Calculated properties

* Ba2ZnF6 [P-3m1]: r²SCAN volumetric mass density 5.778 g/cm^3, mean nearest-neighbour (NN) spacing 2.189 Å, unit-cell edge length a 5.788 Å, c-axis length 4.498 Å, ⟨d$_{NN}$⟩ (Zn site, 6-fold coordination) 2.026 Å